Computed values

crystal  symmetry  case  theory  remark  result
GeSSe  -  ultrathin sheet, both in-plane lattice constants changed by +0.8%  PBE  doubtful  electron affinity 5.70 eV
trigonal HfTa3Al2C2  P3m1  -  r2SCAN  -  electronic density of states near the Fermi level (within about 0.2 eV) 0.305 states/eV per atom